Calculated properties

the iron telluride FeTe₂ [Pa3̄, no. 205] was studied in r²SCAN, where its highest magnetic moment on any atom equals 3.18 Bohr magnetons, its μ_0M equals 0.00 T, its absolute spin polarisation at the Fermi level equals 0.00 % and its energetic preference for ferromagnetism over the lowest-lying alternative ordering equals -66 meV per magnetic atom.
Y₂CoSe₂F₄ [Cm, no. 8] was studied in r2SCAN+rVV10, where its highest magnetic moment on any atom equals 2.27 Bohr magnetons, its μ_0M equals 0.00 T, its absolute spin polarisation at the Fermi level equals 0.00 % and its energetic preference for ferromagnetism over the lowest-lying alternative ordering equals -142 meV per magnetic atom.
Cr₃BC [Pnma, no. 62] was studied in r²SCAN, where its highest magnetic moment on any atom equals 1.37 Bohr magnetons, its μ_0M equals 0.00 T and its absolute spin polarisation at the Fermi level equals 0.00 %.
Within r2SCAN+rVV10, Sn2VO4F [P21/c] (remark: the magnetic order is undecided) is found to have a highest magnetic moment on any atom of 1.54 Bohr magnetons, a μ_0M of 0.22 T, an absolute spin polarisation at the Fermi level of 100 % and an energetic preference for ferromagnetism over the lowest-lying alternative ordering of 0.0 meV per magnetic atom.
Within r2SCAN+U, CaCu₂MnTc₄O₁₂ [Immm, no. 71] is found to have a highest magnetic moment on any atom of 4.11 Bohr magnetons, a μ_0M of 0.00 T and an energetic preference for ferromagnetism over the lowest-lying alternative ordering of -186 meV per magnetic atom.
Within r²SCAN, BaTi₃Ga₅ intermetallic [Pmma, no. 51] (remark: the magnetic order is undecided) is found to have a highest magnetic moment on any atom of 0.16 Bohr magnetons, a μ_0M of 0.00 T, an absolute spin polarisation at the Fermi level of 0.00 % and an energetic preference for ferromagnetism over the lowest-lying alternative ordering of -1 meV per magnetic atom.
the strontium gold tin fluoride SrAuSnF₇ [P1, no. 1] was studied in r²SCAN, where its highest magnetic moment on any atom equals 0.08 Bohr magnetons, its μ_0M equals 0.00 T and its absolute spin polarisation at the Fermi level equals 30 %.
Within r²SCAN, the cadmium cobalt chromium sulfide Cd₇CoCr₂₂S₄₀ [Cm, no. 8] is found to have a highest magnetic moment on any atom of 3.24 Bohr magnetons, a μ_0M of 0.57 T and an energetic preference for ferromagnetism over the lowest-lying alternative ordering of -21.6 meV per magnetic atom.
Within r2SCAN+rVV10, the cobalt gold selenide Co₂Au₂Se₅ [Pm, no. 6] (remark: the magnetic order is undecided) is found to have a highest magnetic moment on any atom of 1.11 Bohr magnetons, a μ_0M of 0.11 T, an absolute spin polarisation at the Fermi level of 66 % and an energetic preference for ferromagnetism over the lowest-lying alternative ordering of 0.0 meV per magnetic atom.
the manganese nickel beryllium silicide MnNi₆Be₃Si₂ [P4/nmm, no. 129] was studied in revTPSS (remark: the magnetic order is undecided), where its highest magnetic moment on any atom equals 3.40 Bohr magnetons, its μ_0M equals 0.42 T and its absolute spin polarisation at the Fermi level equals 11 %.
Within r²SCAN, CsMn2SbBr2 [P222] is found to have a highest magnetic moment on any atom of 4.34 Bohr magnetons, a μ_0M of 0.14 T and an energetic preference for ferromagnetism over the lowest-lying alternative ordering of -241 meV per magnetic atom.
Within r2SCAN+rVV10, pyrite-type NiSe2 [Pa-3] is found to have a highest magnetic moment on any atom of 1.19 Bohr magnetons, a μ_0M of 0.00 T, an absolute spin polarisation at the Fermi level of 0.00 % and an energetic preference for ferromagnetism over the lowest-lying alternative ordering of -124.9 meV per magnetic atom.
Within r2SCAN+rVV10, Cu3SnO5 [P21] is found to have a highest magnetic moment on any atom of 0.60 Bohr magnetons and a μ_0M of 0.00 T.
HfV3Al12 [P42/mnm] was studied in r²SCAN, where its highest magnetic moment on any atom equals 0.40 Bohr magnetons, its μ_0M equals 0.05 T, its absolute spin polarisation at the Fermi level equals 25 % and its energetic preference for ferromagnetism over the lowest-lying alternative ordering equals 5 meV per magnetic atom.
Within r²SCAN, the manganese osmium oxide Mn₂Os₂O₇ [I4₁22, no. 98] is found to have a highest magnetic moment on any atom of 4.16 Bohr magnetons, a μ_0M of 0.00 T and an energetic preference for ferromagnetism over the lowest-lying alternative ordering of -137 meV per magnetic atom.
Within r2SCAN+U, the copper nickel platinum oxide CuNi₂PtO₅ [Imma, no. 74] (remark: the magnetic order is undecided) is found to have a highest magnetic moment on any atom of 1.67 Bohr magnetons, a μ_0M of 0.06 T and an absolute spin polarisation at the Fermi level of 100 %.
Cr4Sb2P3 [Pmn21] was studied in r2SCAN+rVV10, where its highest magnetic moment on any atom equals 3.19 Bohr magnetons, its μ_0M equals 0.23 T, its absolute spin polarisation at the Fermi level equals 11 % and its energetic preference for ferromagnetism over the lowest-lying alternative ordering equals -55 meV per magnetic atom.
Within r²SCAN, CaMnN2 [Fdd2] is found to have a highest magnetic moment on any atom of 2.54 Bohr magnetons, a μ_0M of 0.70 T, an absolute spin polarisation at the Fermi level of 100 % and an energetic preference for ferromagnetism over the lowest-lying alternative ordering of 6 meV per magnetic atom.
the indium ruthenium oxide InRuO₃ [P2₁/c, no. 14] was studied in r²SCAN (remark: the magnetic order is undecided), where its highest magnetic moment on any atom equals 0.65 Bohr magnetons, its μ_0M equals 0.21 T, its absolute spin polarisation at the Fermi level equals 100 % and its energetic preference for ferromagnetism over the lowest-lying alternative ordering equals 0.0 meV per magnetic atom.
the actinium thorium iron germanide AcThFe₄Ge₄ [C2/m, no. 12] was studied in r²SCAN, where its highest magnetic moment on any atom equals 2.64 Bohr magnetons, its μ_0M equals 0.00 T, its absolute spin polarisation at the Fermi level equals 0.00 % and its energetic preference for ferromagnetism over the lowest-lying alternative ordering equals -36 meV per magnetic atom.
the zirconium vanadium silicide Zr₂VSi [I4/mmm, no. 139] was studied in r²SCAN, where its highest magnetic moment on any atom equals 0.35 Bohr magnetons, its μ_0M equals 0.00 T, its absolute spin polarisation at the Fermi level equals 0.00 % and its energetic preference for ferromagnetism over the lowest-lying alternative ordering equals -19 meV per magnetic atom.
Within r²SCAN, Zr₂FeRh intermetallic [Fm3̄m, no. 225] is found to have a highest magnetic moment on any atom of 1.92 Bohr magnetons, a μ_0M of 0.18 T, an absolute spin polarisation at the Fermi level of 61 % and an energetic preference for ferromagnetism over the lowest-lying alternative ordering of 10 meV per magnetic atom.
Within r2SCAN+rVV10, the zirconium vanadium sulfide ZrV₂S₅ [C2/m, no. 12] (remark: the magnetic order is undecided) is found to have a highest magnetic moment on any atom of 1.70 Bohr magnetons, a μ_0M of 0.32 T, an absolute spin polarisation at the Fermi level of 80 % and an energetic preference for ferromagnetism over the lowest-lying alternative ordering of 3 meV per magnetic atom.
Within r2SCAN+U, the copper iron titanium oxide Cu₄FeTiO₆ [P1̄, no. 2] is found to have a highest magnetic moment on any atom of 3.95 Bohr magnetons, a μ_0M of 0.00 T and an energetic preference for ferromagnetism over the lowest-lying alternative ordering of -24 meV per magnetic atom.